Simulation summary

At the DFT-r2SCAN level, half-Heusler TiIrSb shows an electron band mass of 0.65 m_0.